formula  case  theory  remark  result
atomic F adsorbed on clean Ru(0001)  coverage 0.99 per nm²  RPBE  the same calculation in r2SCAN+rVV10 missed its lab check  adsorption energy, defined as E(adsorbate/surface) − E(surface) − E(free adsorbate) -3.78 eV; Ead referenced to 0.5 F2 -2.79 eV
H3PO4-assisted hydrolysis of the Si–N bond in the silicon nitride cluster model Si(NH2)3-NH2 in aqueous solution  3 further explicit waters, etchant at 1 mol/L, associative path  r2SCAN-D4/SMD//B3LYP-D4  this method missed its lab check; the change with temperature is unreliable; ωB97M-V's Si-N barriers are far below those from measured etch rates  decadic logarithm of the Eyring–Polanyi rate per bond in s⁻¹ at 80 °C with etchant at 1 mol dm⁻³ 7.3; decadic logarithm of the Eyring–Polanyi rate per bond in s⁻¹ at 160 °C with etchant at 1 mol dm⁻³ 8.1
the reaction CNH* → NH* + C* on Cu(111)  -  harmonic transition-state theory on rev-vdW-DF2  this method missed its lab check on barriers  log10 of the forward rate coefficient in s⁻¹ at 200 °C -16.7; log10 of the forward rate coefficient in s⁻¹ at 300 °C -11.9; log10 of the forward rate coefficient in s⁻¹ at 400 °C -8.4; log10 of the reverse reaction rate per site in s⁻¹ at unit coverages and 300 °C 6.7
bare (100) face of TiN  reaction MoO2Cl2 → MoO2Cl2* (between the inhibitors) at a full inhibitor layer of pivalic acid (bound by tBuCOOH → C5H9O2* + ½ H2; 3.9 per nm²), less one molecule per cell,, 1.78 nm² cell  rev-vdW-DF2//r2SCAN+rVV10  not checked against measurements; the adsorbed precursor is ionized, so this holds only at about one per cell; the top may be a constrained point on the way into the layer  activation energy Ea referenced to the adsorbed state 0.57 eV